[HSE06] Cu8Ru (I4/mmm, No. 139), at 9 GPa: calculated energy band gap = 0.00 eV
[HSE03] CoNb2 (I4/mcm, No. 140): average volume per atom = 15.2 Å³/atom